Calculated properties

compound & symmetry & theory & result \\
\hline
TcSb2 & Pnnm & PBEsol & ρ$_{calc}$ 8.67 g/cm³; decomposition energy (negative if stable) 123 meV atom⁻¹; DOS at the Fermi level 0.79 per eV per atom \\
Sn2Se3 & Pnma & r²SCAN+rVV10 & atomic volume 28 Å³/atom \\